Calculated properties

formula, symmetry, system, functional, remark, result
PtPd4, I4/m, "(110) surface, 13.0 Å film", GGA-PBEsol, -, density of states within about 0.2 eV of the Fermi level 1.972 states/eV per atom
CdHg₃Te₅Zn, Imm2, "(1 0 0) slab, film 9.1 angstroms in thickness", HSE, -, mean distance to the nearest neighbour 2.732 Å; distance between the film's outermost nuclei 7.556 Å; shortest distance between two atoms 2.620 Å
HfZr4Zn3, P4/mmm, "Lu substituting for Zr (next to 4 Hf, 4 Zn and 4 Zr), 1 in 16", PET-OMat-S (machine-learned potential), -, substitution energy 0.17 eV
GeNaP, P6₃mc, "(112̄0) slab, film 5.4 angstroms in thickness", DFT-LDA, -, calculated smallest direct gap 1.313 eV
InPdPtY, F4̄3m, "(1 1 0) slab, film 4.7 angstroms in thickness", HSE, -, density of states within about 0.2 eV of the Fermi level 0.373 states/eV per atom
Al₄Fe₃Mn₂, P3̄m1, -, GGA-PBEsol, -, magnetic moment 0.70 μB per atom
Al₂Ga₂Mn₃O₁₂Y, C2/m, -, DFT-LDA, not the ground state, magnetic moment 0.60 μB per atom
Ca₃Pt₇Zn₂, C2/m, "Cd on the Zn site, 1/6 substitution", r²SCAN, -, lattice constant a 9.478 Å; lattice constant b 5.471 Å; lattice constant c 9.055 Å; mean distance from the doped site to its 6 nearest neighbours 2.686 Å; change in volume per atom 1.092 %
Al₂Cu₂Te₆Zn, P1, -, PET-OMat-S (machine-learned potential), -, volume 29.3 Å³ per atom
TaNiGe, Pnma, "(100) surface, 9.3 Å film", GGA-PBEsol, -, work function 4.85 eV
Mo3Ir, Pm-3n, "Hf substituting for Mo, 1 in 24", r²SCAN, -, lattice constant a 4.982 Å; mean distance from the doped site to its 14 nearest neighbours 2.924 Å; change in volume per atom 0.935 %
In₃LuNi₃Y₂, Amm2, -, WC, -, density of states within about 0.4 eV of the Fermi level 0.699 states/eV per atom
Ca₂HfO₄, Pbam, "(1 0 0) slab, film 14.2 angstroms in thickness", PET-OMat-S (machine-learned potential), -, surface energy 1.33 J/m²
CaSc4Ga5, P4/mmm, "(110) surface, 4.8 Å film", r2SCAN-L, -, work function 3.52 eV
primitive tetragonal B₄Rh₄Y, -, "N on the B site, 1/16 substitution", PET-OMat-S (machine-learned potential), -, substitution energy 1.53 eV
GeSbY₂, Cmcm, "(0 0 1) slab, film 4.1 angstroms in thickness", HSE, -, calculated smallest direct gap 0.985 eV
PtCu4Ag, C2/m, -, GGA-PBEsol, -, density of states within about 0.4 eV of the Fermi level 0.346 states/eV per atom; energy of mixing from PtCu5 and PtAg5 in the C2/m structure 18.41 meV/atom
Cu₂SnTe₃, Cm, -, r²SCAN, -, lattice constant a 7.485 Å; lattice constant b 12.98 Å; lattice constant c 4.364 Å
As₂KRh₂, I4/mmm, "(1 0 0) slab, film 7.9 angstroms in thickness", PET-OMat-S (machine-learned potential), -, surface energy 0.80 J/m²
Sr3TiAl2O9, P-3m1, -, MACE-MPA-0 (machine-learned potential), -, volume 11.7 Å³ per atom
C₂ClFLa₂N₄, Pm, -, optPBE-vdW, -, elastic Debye temperature 358.9 K
Cl₆ReTl₂, Fm3̄m, "(1 1 1) slab, film 16.9 angstroms in thickness", BLYP, not the ground state; doubtful: it includes the strain energy of another functional's geometry, surface energy 0.04 J/m²
BiI₂O₂Y, -, 2D slab, GGA-PBEsol, doubtful, electron affinity 4.26 eV
Ir₂PdTi₃, P4/mmm, -, GGA-PBEsol, -, formation energy -0.76 eV per atom